First-principles data

When SrLaFe3O7 (space group Cmm2) is calculated with r2SCAN+U, the crystallographic density Dx is 4.75 g/cm3 and the ΔE vs. competing phases is 44 meV per atom.
When GaRuO3 (space group P-1) is calculated with DFT-r2SCAN, the V/N is 10.2 Å3/atom.
We ran DFT-r2SCAN on InTaO (space group P1) and found that its V/N is 17.3 Å3/atom.
When GeMoO4 (space group P21/c) is calculated with DFT-r2SCAN, the calculated band-gap energy is 0.00 eV.
When Mo3Cr (space group Pm-3n) is calculated with DFT-r2SCAN, the V/N is 14.9 Å3/atom.
We ran r2SCAN+rVV10 on SrAs2O6 (space group P63/mcm) and found that its crystallographic density Dx is 4.99 g/cm3 and its cohesive energy (E_coh) is 4.79 eV atom⁻¹.
We ran DFT-PBEsol on Mn10Ga3Ge3 (space group P-62m) and found that its rigidity modulus is 60 GPa and its E is 156 GPa.
When Ba3Ru2P4 (space group Immm) is calculated with DFT-r2SCAN, the V/N is 25.1 Å3/atom.
We ran DFT-r2SCAN on Li2O (space group Fm-3m) and found that its crystallographic density Dx is 2.06 g/cm3 and its cohesive energy (E_coh) is 3.97 eV atom⁻¹. In the lab, it shows a density of 2.01 g/cm³ (fluorite, X-ray) and a cohesive energy of 4.01 eV per atom (heats of formation).
We ran DFT-HSE06 on Y3In5S12 (space group P2/c) and found that its calculated band-gap energy is 1.19 eV.
We ran DFT-r2SCAN on YFeBe (space group Pnma) and found that its maximum local moment m_max is 2.62 μB, its saturation magnetic polarisation Js is 0.00 T, its abs((N_↑ − N_↓)/(N_↑ + N_↓)) at EF is 0.00 % and its energy of the lowest non-ferromagnetic order relative to the ferromagnetic state is -45.4 meV per magnetic atom.
We ran DFT-HSE06 on Cu3VO6 (space group P-1) and found that its V/N is 11.4 Å3/atom.
When Mn3SiSe5 (space group P2_1) is calculated with r2SCAN+rVV10, the V/N is 22.5 Å3/atom.
When ScVO3 (space group P6_3mc) is calculated with r2SCAN+U, the V/N is 11.3 Å3/atom.
We ran DFT-r2SCAN on ordered Ta0.5Nb0.5C (space group P6_3/mmc) and found that its compression modulus is 325 GPa.
When Al5BiP4 (space group Amm2) is calculated with r2SCAN+rVV10, the V/N is 21.2 Å3/atom.
When LaHg2 (space group P63/mmc) is calculated with DFT-r2SCAN, the compression modulus is 62 GPa.
We ran DFT-r2SCAN on BaGd2O4 (space group Pnma) and found that its rigidity modulus is 57 GPa and its E is 148 GPa.
We ran DFT-r2SCAN on Ho3Ru3InGa8 (space group Pm-3m) and found that its crystallographic density Dx is 9.36 g/cm3, its ΔE vs. competing phases is -19 meV per atom and its N(EF) is 0.33 per eV per atom.
When HfZnP (space group P3m1) is calculated with r2SCAN+rVV10, the crystallographic density Dx is 8.76 g/cm3, the cohesive energy (E_coh) is 4.82 eV atom⁻¹ and the N(EF) is 0.338 per eV per atom.
When CsK2LiGe2Si2 (space group Pnma) is calculated with DFT-HSE06, the calculated minimum direct band gap is 2.01 eV and the calculated band-gap energy (incl. SOC) is 1.91 eV.
We ran DFT-r2SCAN on Ta3Te5 (space group P2_1/m) and found that its crystallographic density Dx is 8.26 g/cm3, its ΔE vs. competing phases is 41 meV per atom, its cohesive energy (E_coh) is 4.78 eV atom⁻¹ and its N(EF) is 0.43 per eV per atom.
We ran r2SCAN+rVV10 on FeNb3Se8 (space group P-3m1) and found that its ΔHf is -0.78 eV atom⁻¹.
When Co2PdZn2 (space group P4_12_12) is calculated with DFT-r2SCAN, the magnetic moment per atom is 0.67 μB per atom.
We ran DFT-r2SCAN on Pt2IrO6 (space group P-3m1) and found that its ΔHf is -0.59 eV atom⁻¹.
When Bi2PdHfO6 (space group P21/c) is calculated with r2SCAN+rVV10, the ΔHf is -1.91 eV atom⁻¹.
When ScMgCCl (space group P6_3mc) is calculated with DFT-HSE06, the calculated minimum direct band gap is 3.30 eV.
When Cu2SnO5 (space group Cmcm) is calculated with r2SCAN+rVV10, the maximum local moment m_max is 0.91 μB, the saturation magnetic polarisation Js is 0.00 T and the energy of the lowest non-ferromagnetic order relative to the ferromagnetic state is -87 meV per magnetic atom.
When CrWO3 (space group R-3) is calculated with r2SCAN+U, the ΔHf is -1.98 eV atom⁻¹.
When TiCrB4 (space group P6/mmm) is calculated with DFT-HSE06, the calculated band-gap energy is 0.00 eV.
When AgTiO2 (space group C2/m) is calculated with r2SCAN+U, the crystallographic density Dx is 5.80 g/cm3, the ΔE vs. competing phases is 50 meV per atom and the N(EF) is 0.10 per eV per atom.
We ran r2SCAN+rVV10 on Rb2(NH2)Cl (space group Pnma) and found that its V/N is 21.2 Å3/atom.